electron-induced heterolytic cleavage CHFBr2 → CHBr2⁺ + F⁻ in the gas phase
functional: ωB97M-V//ωB97X-D3(BJ)
remark: not checked against measurements
thermochemical threshold energy at 0 K: 9.34 eV

Cl⁻ production by DEA to gas-phase LaCl3(PH3) with LaCl2(PH3) as the neutral fragment
functional: r2SCAN-D4//ωB97X-D3(BJ)
remark: not checked against measurements
thermochemical threshold energy at 0 K: 1.77 eV

dissociative attachment process e + HfClBr3 → Cl + HfBr3⁻ in the gas phase
functional: ωB97M-V//ωB97X-D3(BJ)
remark: not checked against measurements
thermochemical threshold energy at 0 K: 3.82 eV

gas-phase dissociative electron attachment e⁻ + AsEt → As + C2H5⁻
functional: ωB97M-V//ωB97X-D3(BJ)
remark: not checked against measurements
thermochemical threshold energy at 0 K: 2.50 eV

gas-phase ion-pair formation e⁻ + Mg(vinyl)Cl → MgCl⁻ + C2H3⁺ + e⁻
functional: B2GP-PLYP-D3(BJ)//ωB97X-D3(BJ)
remark: not checked against measurements
thermochemical threshold energy at 0 K: 10.10 eV

the gas-phase dissociative electron attachment e⁻ + Ir(iPr-amd)(CO)2 → Ir(iPr-amd)(CO)⁻ + CO, iPr-amd: N,N'-diisopropylacetamidinato
functional: B2GP-PLYP-D3(BJ)//ωB97X-D3(BJ)
remark: not checked against measurements
thermochemical threshold energy at 0 K: 1.72 eV

dissociative attachment process e + TiCl3Br → Br + TiCl3⁻ in the gas phase
functional: r2SCAN-D4//ωB97X-D3(BJ)
remark: not checked against measurements
thermochemical threshold energy at 0 K: 1.68 eV

gas-phase dissociative ionization e⁻ + Nb(OEt)4 → Nb(OEt)3⁺ + OEt + 2 e⁻
functional: PBE0-D3(BJ)//ωB97X-D3(BJ)
remark: not checked against measurements; a structure keeps a stray imaginary mode
thermochemical threshold energy at 0 K: 9.22 eV

the gas-phase dissociative ionization e⁻ + SiF3(NH2) → SiF3 + NH2⁺ + 2 e⁻
functional: B2GP-PLYP-D3(BJ)//ωB97X-D3(BJ)
remark: not checked against measurements
thermochemical threshold energy at 0 K: 16.11 eV

Ni(OH) + Cl⁺ + 2e⁻ channel in the electron ionization of gas-phase NiCl(OH)
functional: r2SCAN-D4//ωB97X-D3(BJ)
remark: not checked against measurements
thermochemical threshold energy at 0 K: 17.50 eV

gas-phase ion-pair formation e⁻ + Zr(vinyl)4 → Zr(vinyl)3⁺ (rearranged) + C2H3⁻ + e⁻
functional: r2SCAN-D4//ωB97X-D3(BJ)
remark: not checked against measurements
thermochemical threshold energy at 0 K: 8.09 eV

gas-phase ion-pair formation e⁻ + InMe(vinyl) → InMe⁺ + C2H3⁻ + e⁻
functional: B2GP-PLYP-D3(BJ)//ωB97X-D3(BJ)
remark: not checked against measurements
thermochemical threshold energy at 0 K: 8.14 eV